Task: estimate the optB88-vdW//r²SCAN+rVV10 result for a full inhibitor layer of diethyl sulfide (bound by Et2S → C2H5S* + C2H5*) on bare Ru(0001) slab (1.57 nm² cell, 2.5 molecules per nm²) (remark: r2SCAN+rVV10 missed its lab check on layers' densities and losses; this form may be reached only by further steps).
Answer: mean energy of reaction per molecule -2.48 eV and energy change on re-adsorption of the most loosely bound inhibitor molecule -2.35 eV

Q: What does r²SCAN+rVV10 give for a full inhibitor layer of (dimethylamino)dimethyl(octyl)silane (bound by SiMe2(nOct)(NMe2) + H* → SiC10H23* + C2H7N) on a-Al2O3 (7.2 OH/nm²) (1.11 nm² cell, 2.7 molecules per nm²) (remark: this method missed its lab check on layers' densities and losses; one patch of a glass that a learned potential made; the slab has a lower form)?
A: The mean energy of reaction per molecule is -1.37 eV and the energy change on re-adsorption of the most loosely bound inhibitor molecule is -1.30 eV.

Q: What does optB88-vdW//r²SCAN+rVV10 give for a full inhibitor layer of pyridine (bound by pyridine → C5H4N* + ½ H2) on clean (100)-oriented TiN surface (1.78 nm² cell, 4.5 molecules per nm²) (remark: r2SCAN+rVV10 missed its lab check on layers' densities and losses; its electronic state is in doubt)?
A: The mean energy of reaction per molecule is -0.81 eV and the energy change on re-adsorption of the most loosely bound inhibitor molecule is -0.57 eV.

Task: estimate the r²SCAN+rVV10 result for a full inhibitor layer of iodoethane (bound by EtI → C2H5* + I*) on bare Cu(111) slab (1.48 nm² cell, 2.7 molecules per nm²) (remark: this method missed its lab check on layers' densities and losses).
Answer: mean energy of reaction per molecule -1.92 eV and energy change on re-adsorption of the most loosely bound inhibitor molecule -1.98 eV

Task: estimate the ωB97M-V//r²SCAN+rVV10 result for a full inhibitor layer of hexamethyldisilazane (bound by SiMe3(NHSiMe3) + H* → SiC3H9* + SiC3H11N) on a-SiO2 (4.1 OH/nm²) (1.45 nm² cell, 2.8 molecules per nm²) (remark: r2SCAN+rVV10 missed its lab check on layers' densities and losses; one patch of a glass that a learned potential made; the slab has a lower form).
Answer: mean energy of reaction per molecule -0.74 eV and energy change on re-adsorption of the most loosely bound inhibitor molecule -0.53 eV

Q: What does rev-vdW-DF2//r²SCAN+rVV10 give for a full inhibitor layer of dichlorodimethylsilane (bound by SiMe2Cl2 → SiC2H6* + 2 Cl*) on bare W(110) slab (1.48 nm² cell, 2.0 molecules per nm²) (remark: r2SCAN+rVV10 missed its lab check on layers' densities and losses; its electronic state is in doubt)?
A: The mean energy of reaction per molecule is -3.09 eV and the energy change on re-adsorption of the most loosely bound inhibitor molecule is -2.94 eV.

Q: What does optB88-vdW//r²SCAN+rVV10 give for a full inhibitor layer of ethanethiol (bound by EtSH + NH2* → C2H5S* + NH3) on a-Si3N4 slab terminated by NH2 (4.3 nm⁻²) and NH (4.3 nm⁻²) (1.16 nm² cell, 3.4 molecules per nm²) (remark: r2SCAN+rVV10 missed its lab check on layers' densities and losses; one patch of a glass that a learned potential made; the slab has a lower form; this layer may not form)?
A: The mean energy of reaction per molecule is -0.28 eV and the energy change on re-adsorption of the most loosely bound inhibitor molecule is -0.23 eV.

Q: What does HSE06-D3(BJ)//r²SCAN+rVV10 give for a full inhibitor layer of trimethoxy(phenyl)silane (bound by SiPh(OMe)3 + H* → SiC8H11O2* + CH4O) on a-HfO2 (6.7 OH/nm²) (1.19 nm² cell, 2.5 molecules per nm²) (remark: r2SCAN+rVV10 missed its lab check on layers' densities and losses; one patch of a glass that a learned potential made; sensitive to the site)?
A: The mean energy of reaction per molecule is -1.11 eV and the energy change on re-adsorption of the most loosely bound inhibitor molecule is -0.96 eV.

Task: estimate the rev-vdW-DF2//r²SCAN+rVV10 result for a full inhibitor layer of thiophene (bound by thiophene → C4H4S*) on bare Mo(110) slab (1.54 nm² cell, 2.6 molecules per nm²) (remark: r2SCAN+rVV10 missed its lab check on layers' densities and losses; a denser layer of further products may form).
Answer: mean energy of reaction per molecule -4.07 eV and energy change on re-adsorption of the most loosely bound inhibitor molecule -4.04 eV